Simulation summary

Compound	Case	Method	Remark	Surface reaction energy ΔE, each adsorbate in its own cell [eV]
reaction Ru(acac)2(CO)2* + H* → Ru(acac)(CO)2* + Hacac* on Ru(0001)	Hacac: acetylacetone (enol), acac: acetylacetonate	r²SCAN+rVV10//rev-vdW-DF2	this method puts whole depositions too far uphill	-1.00